Relaxed structures from a DFT study of these cases:
- Sn on Ga's site with added H near the interface of amorphous HfO2 on amorphous InGaZnO4
- Sn on Ga's site near the interface of amorphous HfO2 on amorphous InGaZnO4

They can include metastable forms and reference structures, such as a clean host or a free molecule. Learned potentials proposed many of the starting structures, and made any amorphous part.

A periodic cell (Ga19Hf40In20O160SnZn20, net moment 1 μB), relaxed in r2SCAN:
260
Lattice="11 0 0 0 11 0 0 0 26.3517" pbc="T T T"
O 7.863 1.006 0.048
O 6.063 8.383 0.119
In 1.749 9.385 0.176
O 4.366 5.713 0.418
O 5.198 0.063 0.451
Ga 0.946 4.35 0.711
O 3.415 8.267 0.668
In 9.479 2.247 0.853
O 10.605 5.719 0.889
Zn 5.243 1.999 0.965
O 0.11 8.176 1.058
O 7.692 9.706 1.54
Zn 7.081 7.617 1.66
O 7.081 5.477 1.777
In 4.812 9.565 1.809
In 9.762 9.78 1.809
O 0.816 10.376 1.834
In 1.924 1.108 1.907
Zn 7.268 0.563 2.028
O 0.747 2.873 1.982
O 1.903 5.354 2.06
O 3.708 2.187 2.212
In 3.671 6.597 2.2
O 6.661 2.42 2.294
Sn 0.454 6.789 2.453
O 8.904 7.361 2.456
O 9.27 0.89 2.6
O 9.193 3.699 2.723
Zn 6.051 4.124 2.841
Ga 8.66 5.494 2.801
O 5.375 7.776 2.796
O 3.226 10.478 2.85
Zn 2.959 3.773 2.964
O 1.948 7.894 3.09
O 5.876 10.869 3.367
O 4.49 4.929 3.488
Ga 1.626 9.698 3.595
Zn 4.258 0.942 3.737
In 0.114 3.775 3.829
Zn 8.092 2.421 3.851
O 10.457 5.854 3.897
O 10.354 9.355 3.89
O 1.23 0.664 4.104
O 7.757 5.961 4.507
In 10.201 0.424 4.633
O 1.997 3.955 4.639
In 9.131 7.754 4.638
In 5.721 7.232 4.778
Ga 6.821 10.408 4.85
O 6.726 3.288 5.006
O 3.603 6.833 4.957
O 7.259 8.668 5.009
O 8.158 0.704 5.213
O 10.194 2.614 5.246
O 3.734 1.73 5.398
O 2.068 9.464 5.441
In 3.634 4.822 5.593
Ga 7.264 4.8 5.884
In 2.019 0.657 6.122
Zn 5.395 2.196 6.104
Ga 2.976 8.035 6.155
O 5.961 0.109 6.33
O 5.672 5.672 6.281
O 10.964 10.767 6.522
O 9.9 7.596 6.561
O 4.756 8.476 6.705
Zn 0.404 8.844 6.86
Ga 10.632 3.088 6.983
Ga 7.732 1.005 7.094
O 8.331 4.913 7.384
O 1.82 7.471 7.449
O 0.07 4.806 7.452
Ga 4.872 10.151 7.48
O 0.994 1.951 7.643
O 3.288 4.53 7.616
Ga 9.746 6.127 7.62
O 6.46 2.278 7.705
O 3.136 10.727 7.725
O 9.182 2.194 7.787
Zn 5.566 6.982 7.752
Zn 1.737 5.637 8.134
O 8.459 10.609 8.054
In 10.387 0.427 8.474
O 7.216 7.277 8.699
In 7.789 3.495 8.938
O 0.587 9.572 8.876
O 5.75 10.422 9.048
Zn 2.02 2.292 9.199
Ga 4.199 4.544 9.302
O 4.518 6.459 9.278
In 7.568 9.206 9.267
Ga 2.378 10.013 9.283
Zn 5.494 1.398 9.449
O 10.264 6.697 9.358
O 3.933 2.679 9.571
O 6.091 4.489 10.039
O 3.647 8.914 10.012
O 2.408 5.405 10.14
Ga 10.895 8.357 10.106
O 2.156 0.479 10.318
O 7.165 1.977 10.281
O 10.073 0.96 10.445
O 9.027 3.983 10.588
In 6.337 6.605 10.571
Ga 3.158 7.154 10.562
O 9.267 9.056 10.626
Ga 9.637 5.704 10.799
O 1.334 2.764 10.979
O 1.399 7.915 11.093
O 6.489 8.779 11.103
Ga 4.922 9.846 11.115
O 5.077 0.671 11.328
In 8.271 0.633 11.361
Zn 0.638 0.614 11.576
In 3.4 1.834 11.595
O 8.185 6.438 11.642
Zn 6.744 3.332 11.716
Ga 1.71 4.416 11.666
O 0.002 5.219 11.927
O 4.549 6.752 11.902
O 3.505 3.914 12.155
In 9.856 3.213 12.43
In 8.573 8.444 12.569
O 0.277 9.95 12.575
O 4.221 9.409 12.787
O 7.917 2.158 12.893
Ga 4.469 5.226 12.896
Ga 1.054 8.326 12.977
O 8.076 10.5 13.05
O 10.771 1.556 13.219
O 6.193 4.527 13.162
O 2.649 1.006 13.343
O 10.387 7.483 13.377
O 2.009 6.684 13.455
Zn 5.507 8.233 13.476
O 1.188 3.917 13.603
Zn 7.769 5.787 13.717
O 7.207 7.616 13.859
O 9.386 4.585 13.989
Zn 10.248 10.715 13.95
Hf 0.216 5.716 14.131
Zn 3.28 10.311 14.159
Hf 1.425 2.118 14.462
Hf 7.422 0.966 14.628
O 4.256 5.506 14.727
O 1.847 8.85 14.744
O 5.654 2.253 15.059
Hf 2.984 7.12 15.269
O 4.701 8.206 15.316
Hf 5.677 4.23 15.392
O 8.966 10.877 15.407
O 0.669 0.313 15.526
O 8.431 2.354 15.726
O 7.344 5.206 15.694
O 6.084 10.826 15.716
O 2.879 2.613 15.843
O 1.642 5.642 15.836
O 0.093 2.795 15.934
O 10.191 6.012 15.916
O 3.35 10.722 16.064
Hf 9.189 4.261 16.197
Hf 4.516 1.261 16.508
Hf 10.007 1.154 16.577
Hf 1.302 9.728 16.704
Hf 5.833 9.035 16.758
O 7.511 8.045 16.914
O 2.397 7.843 17.136
O 10.8 8.257 17.122
O 5.376 4.27 17.327
Hf 0.595 6.408 17.443
Hf 1.758 3.349 17.468
O 10.878 4.333 17.656
O 10.47 10.597 17.829
O 5.085 7.397 17.901
O 5.844 1.464 18.022
O 8.304 4.604 17.972
Hf 6.744 6.099 18.125
Hf 9.034 8.751 18.12
O 9.328 1.981 18.306
O 3.464 2.273 18.255
O 2.241 10.248 18.346
O 5.095 9.913 18.51
O 1.022 1.964 18.639
O 2.11 5.137 18.55
O 7.95 10.397 18.551
Hf 3.541 8.488 18.994
Hf 5.209 3.21 19.133
O 8.116 7.173 19.179
Hf 9.815 3.786 19.306
O 10.582 6.116 19.317
Hf 9.653 0.422 19.635
Hf 6.296 0.242 19.725
Hf 2.553 0.834 19.657
O 5.839 5.284 19.685
O 1.661 7.76 19.675
O 9.97 8.904 19.967
O 6.836 2.496 20.141
O 4.552 1.265 20.357
Hf 1.38 5.754 20.364
O 0.496 0.165 20.604
O 8.64 4.784 20.567
O 4.262 7.588 20.649
O 2.991 9.915 20.601
O 0.428 4.018 20.713
O 9.667 2.205 20.775
O 4.151 3.826 20.771
O 8.09 0.167 20.909
Hf 9.256 6.711 20.899
Hf 0.793 9.112 21.017
O 2.264 1.985 21.356
O 5.97 9.911 21.424
Hf 4.672 5.708 21.565
Hf 7.519 3.521 21.716
O 0.164 7.023 21.737
Hf 0.378 2.222 21.849
O 7.874 7.824 21.837
O 2.551 5.921 21.973
Hf 4.173 9.21 22.234
Hf 4.111 2.327 22.293
O 6.51 5.192 22.27
Hf 7.876 9.779 22.373
O 10.052 9.543 22.549
O 2.08 8.683 22.583
O 4.023 0.206 22.816
O 6.144 2.393 22.85
O 8.953 5.68 22.887
O 5.084 7.367 23.091
O 4.162 4.283 23.2
O 8.661 2.925 23.282
O 0.607 0.816 23.436
Hf 1.54 6.958 23.431
O 0.374 3.389 23.502
Hf 7.232 6.715 23.534
O 8.495 0.128 23.968
O 7.23 8.746 24.097
O 3.222 2.104 24.236
Hf 9.695 4.409 24.328
Hf 10.37 10.431 24.335
O 6.115 0.274 24.534
O 0.077 6.033 24.549
O 3.944 9.264 24.52
Hf 7.256 1.994 24.584
O 2.955 6.338 24.69
Hf 4.121 0.25 24.832
O 5.908 5.806 24.894
O 0.618 8.641 24.853
Hf 1.192 2.07 24.988
Hf 4.055 4.334 25.168
O 8.478 6.334 25.31
Hf 4.579 7.406 25.316
O 5.545 2.959 25.653
O 8.249 3.583 25.674
Hf 10.159 7.297 25.813
O 9.273 9.263 25.824
Hf 7.256 9.995 25.759
O 10.766 0.83 25.9
O 10.763 3.397 25.925
O 2.305 3.665 26.008
O 2.391 0.431 26.097
Zn 7.045 5.01 26.27

A periodic cell (Ga19Hf40In20O160SnZn20, charge +1), relaxed in r2SCAN:
260
Lattice="11 0 0 0 11 0 0 0 26.3517" pbc="T T T"
O 7.946 1.126 0.06
O 6.109 8.461 0.179
In 1.694 9.372 0.206
O 5.249 0.114 0.443
O 3.514 8.378 0.545
Ga 0.826 4.418 0.669
O 10.37 5.623 0.808
In 9.684 2.057 0.901
O 4.5 4.947 0.946
Zn 5.339 2.018 0.988
O 0.232 8.099 1.042
O 7.877 9.839 1.493
O 0.801 2.698 1.747
O 7.365 5.569 1.706
Zn 7.088 7.604 1.657
In 3.656 6.688 1.784
In 4.911 9.643 1.825
In 2.074 1.02 1.885
O 1.926 5.361 1.96
In 9.846 9.373 1.997
Zn 7.405 0.676 2.071
O 0.882 10.303 2.075
O 3.78 2.163 2.288
O 6.637 2.622 2.302
Ga 9.232 5.602 2.331
Zn 5.947 4.436 2.403
Zn 3.255 3.961 2.515
O 8.833 7.489 2.479
O 9.424 3.738 2.626
O 5.299 7.742 2.732
O 9.239 1.091 2.86
O 3.314 10.511 2.989
O 2.247 7.747 3.108
O 5.992 10.951 3.257
Ga 1.804 9.501 3.545
Zn 8.076 2.774 3.704
In 0.177 3.028 3.728
O 4.539 5.126 3.7
Sn 1.364 6.096 3.83
Zn 4.355 1.019 3.87
O 10.43 5.994 3.952
O 10.216 9.332 4.088
O 1.088 1.064 4.227
O 1.846 4.144 4.285
O 7.668 5.924 4.615
In 5.736 6.915 4.595
In 9.03 7.623 4.665
In 10.053 0.325 4.768
Ga 6.691 10.294 4.831
O 7.081 8.545 4.98
O 6.894 3.115 5.189
O 9.987 2.622 5.344
O 3.687 2.184 5.442
O 2.554 6.357 5.439
O 1.97 9.442 5.382
O 8.052 0.348 5.542
In 3.585 4.412 5.632
O 5.267 0.017 5.785
Ga 7.203 4.739 5.93
In 1.933 0.707 6.136
Zn 5.508 2.037 6.07
O 5.497 5.534 6.27
Ga 2.719 7.98 6.27
O 4.548 8.263 6.513
O 9.759 7.609 6.646
O 10.945 10.816 6.649
Ga 10.528 3.183 7.005
Zn 0.158 8.898 7.04
Ga 4.704 10.008 7.212
Ga 7.903 0.965 7.271
O 8.224 4.868 7.471
O 10.963 4.895 7.477
O 0.951 2.059 7.617
O 3.008 10.632 7.642
O 6.462 2.048 7.733
O 3.109 4.436 7.672
Ga 9.573 6.155 7.722
Zn 5.49 6.921 7.669
O 1.69 7.665 7.749
O 9.197 2.233 7.932
Zn 1.667 5.709 8.095
O 8.569 10.692 8.405
O 7.158 7.222 8.619
O 5.822 10.334 8.577
In 10.499 0.569 8.673
In 7.676 3.445 8.996
O 0.443 9.631 8.997
Zn 2.054 2.42 9.111
O 4.453 6.429 9.213
In 7.503 9.146 9.211
Ga 2.293 9.951 9.249
Zn 5.473 1.206 9.343
Ga 4.132 4.516 9.302
O 10.133 6.731 9.439
O 3.96 2.624 9.516
O 6.024 4.468 10.008
O 3.587 8.884 9.98
O 2.364 5.383 10.137
O 2.053 0.477 10.204
Ga 10.796 8.378 10.206
O 7.065 1.901 10.331
In 6.28 6.575 10.522
Ga 3.095 7.117 10.517
O 10.049 1.129 10.632
O 8.893 3.985 10.641
O 9.161 9.099 10.707
O 1.361 2.755 10.925
Ga 9.571 5.681 10.864
O 6.383 8.749 10.995
O 4.948 0.495 11.124
O 1.353 7.899 11.09
Ga 4.794 9.697 11.191
In 8.226 0.529 11.354
In 3.38 1.794 11.489
Zn 0.68 0.619 11.627
Zn 6.734 3.274 11.745
Ga 1.711 4.387 11.664
O 8.107 6.45 11.652
O 4.506 6.719 11.842
O 10.971 5.139 11.913
O 3.539 3.874 12.078
In 9.831 3.11 12.373
In 8.544 8.433 12.64
O 0.263 9.925 12.555
O 7.924 2.093 12.897
Ga 4.458 5.201 12.857
O 4.165 9.316 12.863
Ga 1.046 8.299 12.978
O 6.174 4.493 13.136
O 7.897 10.448 13.057
O 2.661 0.984 13.273
O 10.837 1.566 13.274
O 10.372 7.443 13.331
O 1.992 6.674 13.447
O 1.281 3.93 13.582
Zn 5.504 8.207 13.566
Zn 7.756 5.728 13.673
O 7.19 7.566 13.902
O 9.405 4.53 13.956
Zn 10.384 10.714 14.009
Hf 0.212 5.674 14.106
Zn 3.238 10.313 14.187
Hf 1.504 2.144 14.452
Hf 7.455 0.933 14.632
O 4.256 5.515 14.683
O 1.822 8.837 14.749
O 5.695 2.244 15.071
Hf 2.971 7.107 15.264
Hf 5.652 4.222 15.392
O 4.689 8.191 15.374
O 9.036 10.871 15.372
O 0.731 0.307 15.531
O 7.348 5.153 15.63
O 8.493 2.336 15.716
O 6.114 10.812 15.739
O 2.962 2.64 15.824
O 1.659 5.616 15.84
O 0.184 2.796 15.925
O 10.204 6.002 15.881
O 3.373 10.725 16.069
Hf 9.178 4.262 16.17
Hf 4.554 1.252 16.516
Hf 10.062 1.175 16.566
Hf 1.301 9.714 16.73
Hf 5.843 9.036 16.787
O 7.519 8.032 16.947
O 2.39 7.835 17.139
O 10.793 8.246 17.133
O 5.397 4.313 17.337
Hf 1.791 3.374 17.447
Hf 0.597 6.396 17.437
O 10.89 4.342 17.633
O 10.485 10.602 17.829
O 8.315 4.651 17.946
O 5.092 7.414 17.936
O 5.881 1.49 18.024
Hf 9.048 8.758 18.146
O 3.489 2.29 18.243
Hf 6.763 6.126 18.157
O 9.359 2.007 18.279
O 2.256 10.257 18.351
O 5.108 9.945 18.518
O 1.048 1.981 18.614
O 2.116 5.149 18.556
O 7.972 10.415 18.57
Hf 3.55 8.501 18.993
Hf 5.228 3.23 19.131
O 8.12 7.202 19.223
Hf 9.84 3.825 19.294
O 10.615 6.117 19.328
Hf 9.666 0.46 19.625
Hf 2.561 0.87 19.643
Hf 6.327 0.279 19.724
O 5.871 5.304 19.719
O 1.688 7.776 19.702
O 10.005 8.855 19.977
O 6.866 2.519 20.133
O 4.573 1.314 20.345
Hf 1.416 5.771 20.389
O 8.647 4.825 20.535
O 0.496 0.18 20.598
O 4.281 7.621 20.637
O 2.998 9.969 20.608
O 9.684 2.24 20.734
O 0.443 4.041 20.722
O 4.147 3.872 20.754
O 8.124 0.176 20.935
Hf 9.31 6.743 20.907
Hf 0.805 9.121 21.042
O 2.269 2.009 21.348
O 5.997 9.949 21.418
Hf 4.709 5.745 21.549
Hf 7.572 3.543 21.701
O 0.22 7.028 21.779
Hf 0.378 2.237 21.85
O 7.939 7.856 21.91
O 2.601 5.929 22.011
Hf 4.179 9.323 22.194
Hf 4.12 2.386 22.268
O 6.532 5.214 22.317
Hf 7.865 9.82 22.415
O 10.081 9.554 22.526
O 2.131 8.68 22.583
O 4.08 0.332 22.806
O 6.177 2.442 22.823
O 8.998 5.673 22.843
O 5.079 7.405 23.033
O 8.765 2.869 23.195
O 4.2 4.322 23.216
O 0.621 0.837 23.446
O 0.433 3.402 23.495
Hf 7.29 6.72 23.523
Hf 1.643 6.958 23.488
O 8.546 0.09 24.011
O 7.055 8.748 24.126
O 3.198 2.177 24.254
Hf 9.726 4.419 24.28
Hf 10.441 10.375 24.318
O 4.009 9.431 24.406
O 6.199 0.285 24.525
Hf 7.302 2.036 24.537
O 0.182 5.999 24.573
Hf 4.219 0.411 24.845
O 0.699 8.621 24.803
O 3.109 6.46 24.884
Hf 1.2 2.094 24.985
O 5.819 5.896 25.04
Hf 4.737 7.694 25.09
Hf 4.086 4.316 25.173
O 8.51 6.43 25.22
O 8.137 3.723 25.43
O 5.469 2.801 25.556
O 9.297 9.177 25.692
Hf 10.261 7.295 25.84
Hf 7.383 10.045 25.773
O 10.884 0.709 25.945
O 10.686 3.326 25.878
O 2.221 3.812 25.927
O 2.476 0.384 26.152
Zn 7.19 5.168 26.212

A periodic cell (Ga19Hf40In20O160SnZn20, charge +1), relaxed in r2SCAN:
260
Lattice="11 0 0 0 11 0 0 0 26.3517" pbc="T T T"
O 7.845 1.009 0.065
O 6.055 8.38 0.119
In 1.77 9.359 0.159
O 4.409 5.69 0.419
O 5.196 0.068 0.459
Ga 0.923 4.333 0.735
O 3.427 8.247 0.687
In 9.47 2.199 0.846
Zn 5.268 2.012 0.979
O 10.446 5.656 1.041
O 0.199 8.083 1.046
Zn 7.061 7.573 1.637
O 7.659 9.715 1.552
O 7.156 5.441 1.719
In 4.83 9.559 1.814
In 9.741 9.708 1.826
O 0.805 10.328 1.833
In 1.928 1.071 1.88
O 0.831 2.879 2.018
O 1.91 5.39 1.993
Zn 7.269 0.565 2.056
O 3.707 2.165 2.196
In 3.72 6.575 2.188
O 6.665 2.42 2.334
Ga 8.906 5.463 2.379
O 8.892 7.401 2.389
Sn 0.531 6.797 2.507
O 9.284 0.835 2.615
O 9.231 3.626 2.671
O 5.393 7.761 2.796
O 3.229 10.479 2.84
Zn 2.97 3.754 2.937
Zn 6.163 4.176 2.91
O 2.006 7.891 3.148
O 5.863 10.866 3.383
O 4.51 4.895 3.479
Ga 1.644 9.698 3.594
Zn 4.257 0.953 3.726
In 0.112 3.741 3.836
O 10.427 5.827 3.841
Zn 8.114 2.42 3.866
O 10.352 9.283 3.896
O 1.22 0.648 4.105
O 7.668 5.989 4.517
In 10.19 0.368 4.622
O 1.999 4.02 4.597
In 9.083 7.655 4.59
In 5.767 7.194 4.776
O 3.652 6.832 4.948
Ga 6.816 10.397 4.853
O 6.745 3.284 5.017
O 7.264 8.669 5.014
O 8.158 0.69 5.219
O 10.182 2.593 5.243
O 3.729 1.753 5.39
O 2.094 9.472 5.44
In 3.638 4.827 5.585
Ga 7.26 4.814 5.887
In 2.022 0.639 6.116
Zn 5.404 2.18 6.095
Ga 2.995 8.03 6.135
O 5.952 0.105 6.329
O 5.639 5.62 6.319
O 9.898 7.547 6.514
O 10.961 10.735 6.508
O 4.757 8.47 6.719
Zn 0.39 8.806 6.824
Ga 10.616 3.062 6.984
Ga 7.724 0.986 7.098
O 0.065 4.779 7.439
O 8.334 4.891 7.385
O 1.811 7.439 7.393
Ga 4.871 10.143 7.485
O 0.988 1.927 7.625
O 3.271 4.506 7.597
Ga 9.748 6.107 7.606
O 6.458 2.265 7.702
O 3.137 10.731 7.725
O 9.175 2.167 7.787
Zn 5.551 6.966 7.751
O 8.451 10.583 8.044
Zn 1.729 5.623 8.122
In 10.383 0.39 8.458
O 7.201 7.263 8.694
In 7.783 3.478 8.939
O 0.588 9.541 8.85
O 5.753 10.42 9.045
Zn 2.009 2.277 9.187
Ga 4.186 4.533 9.288
O 4.502 6.441 9.271
O 10.258 6.683 9.34
In 7.556 9.191 9.265
Ga 2.37 10.003 9.277
Zn 5.485 1.392 9.455
O 3.922 2.673 9.558
O 6.086 4.476 10.022
O 3.641 8.904 9.999
O 2.387 5.4 10.119
Ga 10.889 8.343 10.095
O 2.137 0.471 10.303
O 7.162 1.961 10.282
O 10.078 0.928 10.42
O 9.023 3.972 10.581
In 6.324 6.593 10.57
Ga 3.147 7.144 10.556
O 9.261 9.041 10.609
Ga 9.625 5.697 10.789
O 1.328 2.76 10.962
O 1.391 7.91 11.083
O 6.478 8.771 11.092
Ga 4.911 9.838 11.116
O 5.048 0.665 11.316
In 8.294 0.649 11.371
Zn 0.632 0.607 11.577
In 3.379 1.835 11.59
O 8.175 6.435 11.627
Zn 6.74 3.331 11.715
Ga 1.694 4.413 11.654
O 10.99 5.218 11.917
O 4.535 6.744 11.889
O 3.489 3.918 12.139
In 9.854 3.228 12.447
In 8.57 8.444 12.562
O 0.259 9.941 12.567
O 4.212 9.404 12.786
O 7.915 2.167 12.891
Ga 4.454 5.225 12.896
Ga 1.045 8.322 12.974
O 8.056 10.498 13.033
O 10.759 1.55 13.202
O 6.18 4.529 13.152
O 2.627 1.002 13.333
O 2.001 6.683 13.449
O 10.377 7.479 13.368
Zn 5.503 8.242 13.487
O 1.165 3.91 13.594
Zn 7.756 5.787 13.722
O 7.203 7.616 13.848
O 9.375 4.594 13.992
Zn 10.255 10.71 13.96
Hf 0.209 5.718 14.134
Zn 3.268 10.311 14.158
Hf 1.414 2.114 14.467
Hf 7.41 0.966 14.628
O 4.247 5.508 14.723
O 1.837 8.849 14.741
O 5.643 2.253 15.059
Hf 2.977 7.125 15.269
O 4.697 8.207 15.321
Hf 5.666 4.231 15.396
O 8.955 10.877 15.398
O 0.655 0.31 15.523
O 8.417 2.354 15.726
O 7.334 5.205 15.693
O 6.076 10.827 15.72
O 2.865 2.611 15.843
O 1.634 5.648 15.833
O 0.077 2.791 15.932
O 10.184 6.012 15.918
O 3.338 10.723 16.062
Hf 9.18 4.261 16.203
Hf 4.508 1.26 16.512
Hf 9.99 1.153 16.578
Hf 1.297 9.73 16.71
Hf 5.827 9.037 16.766
O 7.507 8.052 16.921
O 2.392 7.847 17.138
O 10.795 8.258 17.131
O 5.365 4.271 17.329
Hf 0.589 6.409 17.446
Hf 1.752 3.348 17.474
O 10.874 4.336 17.655
O 10.463 10.601 17.836
O 5.079 7.4 17.907
O 5.835 1.462 18.028
O 8.3 4.612 17.977
Hf 6.739 6.104 18.132
Hf 9.03 8.754 18.131
O 9.323 1.992 18.306
O 3.455 2.271 18.258
O 2.238 10.253 18.352
O 5.09 9.914 18.521
O 2.106 5.136 18.554
O 7.95 10.403 18.564
O 1.014 1.973 18.656
Hf 3.537 8.489 18.999
Hf 5.2 3.21 19.133
O 8.111 7.176 19.185
Hf 9.815 3.799 19.311
O 10.584 6.11 19.326
Hf 9.646 0.437 19.639
Hf 6.291 0.245 19.733
Hf 2.541 0.837 19.667
O 5.835 5.283 19.691
O 1.659 7.76 19.685
O 9.97 8.881 19.982
O 6.827 2.494 20.145
O 4.541 1.266 20.367
Hf 1.383 5.754 20.371
O 0.485 0.166 20.613
O 8.642 4.794 20.579
O 2.975 9.914 20.613
O 0.427 4.022 20.73
O 4.26 7.591 20.656
O 9.66 2.216 20.776
O 4.146 3.829 20.773
O 8.089 0.17 20.921
Hf 9.257 6.726 20.902
Hf 0.793 9.113 21.026
O 2.255 1.985 21.375
O 5.963 9.921 21.441
Hf 4.676 5.71 21.566
Hf 7.515 3.525 21.71
O 0.164 7.019 21.757
O 7.868 7.831 21.845
Hf 0.367 2.234 21.859
O 2.551 5.924 21.986
Hf 4.164 9.212 22.24
Hf 4.108 2.328 22.294
O 6.517 5.201 22.273
Hf 7.869 9.782 22.383
O 2.075 8.676 22.602
O 10.043 9.551 22.565
O 4.008 0.211 22.831
O 6.145 2.397 22.862
O 8.972 5.702 22.905
O 5.081 7.39 23.101
O 4.159 4.282 23.193
O 8.669 2.935 23.272
Hf 1.53 6.95 23.441
O 0.606 0.821 23.452
O 0.371 3.396 23.525
Hf 7.244 6.719 23.547
O 8.497 0.141 23.991
O 7.262 8.748 24.123
O 3.243 2.126 24.272
Hf 9.68 4.424 24.345
Hf 10.376 10.438 24.342
O 6.11 0.276 24.542
O 3.922 9.264 24.544
Hf 7.279 1.982 24.566
O 0.094 6.027 24.639
O 2.952 6.327 24.705
Hf 4.118 0.25 24.842
O 5.899 5.814 24.869
O 0.593 8.649 24.856
Hf 1.187 2.086 24.995
Hf 4.025 4.327 25.155
O 8.48 6.314 25.325
Hf 4.581 7.402 25.306
O 5.574 3.019 25.691
O 8.252 3.563 25.665
Hf 10.13 7.309 25.837
Hf 7.244 10.002 25.78
O 10.763 0.851 25.916
O 9.285 9.274 25.883
O 10.752 3.406 25.959
O 2.285 3.674 26.016
O 2.379 0.417 26.101
Zn 6.904 4.878 26.243
